Calculated properties

Within LDA, 1T-platinum(IV) selenide in P3̄m1 is found to have a density of states within about 0.4 eV of the Fermi level of 0.276 states/eV per atom.
A neutral copper antisite on the tin site (Cu_Sn) in Cu₂AlSn in P6̄m2 (supercell size: 32 atoms, reference: pure elements) was studied in PET-OMAD-S (machine-learned potential), where its formation energy equals 1.3 eV.
A neutral titanium vacancy defect (Vac_Ti) (5-fold site) in BST 50/50 (BaSrTi₂O₆) in P4mm (30-atom supercell) was studied in RPBE (remark: doubtful: the moment doesn't fit the electron count, so bands are partly filled on this k-mesh), where its net spin moment of the cell equals 3.875 μB and its largest spin moment on one atom equals 0.570 μB.
A zinc atom occupying an aluminum lattice site (Zn_Al) (site 2 of 2) in InAl₂N₃ in Cmc2₁ (1-in-8 replacement) was studied in LDA (remark: doubtful), where its net spin moment of the cell equals 0.173 μB and its largest spin moment on one atom equals 0.030 μB.
Within PBEsol, a neutral gallium antisite on the aluminum site (Ga_Al) in Ga₂AlP₃ in I4̄m2 (30-atom supercell) is found to have a mean outward shift of the defect site's first shell of neighbours of -0.006 Å and a largest shift of a host atom of 0.006 Å.
Within PBE, a (001)-cut slab of MoPt₂ (thickness ≈ 12 Å, Ag substituted for the outermost Pt) is found to have a density of states within about 0.2 eV of the Fermi level of 0.754 states/eV per atom.
An oxygen atom occupying a nitrogen lattice site (O_N) (site 1 of 2) in Hf₄CN₃ in Cmmm (1-in-12 replacement) was studied in rev-vdW-DF2, where its density of states within about 0.4 eV of the Fermi level equals 0.259 states/eV per atom.
A (111)-oriented surface of gold (Au) (21.6-Å-thick slab) was studied in LDA, where its work function equals 5.6 eV. In the lab, the (111) surface of Au (Fm-3m) shows a work function of 5.31 eV (fcc, (111) face).
Within PET-OMAD-S (machine-learned potential), Li4ZnCd3As4 in P-43m is found to have a bulk modulus of 52 GPa.
Within PBE, Fe substituting for Cu in Ba2CuO2Te in P4/mmm (1 in 4) (remark: doubtful) is found to have a density of states within about 0.4 eV of the Fermi level of 0.322 states/eV per atom and a spin polarisation near the Fermi level of -22.99 %.
the TiCoCuAl (110) surface in Pmm2 (4.4-Å-thick slab) was studied in SevenNet-l3i5 (machine-learned potential), where its surface energy equals 1.5 J/m2.
Within PBE, a (110)-oriented surface of indium monoantimonide (InSb) (9.4-Å-thick slab) is found to have a surface energy of 0.3 J/m2.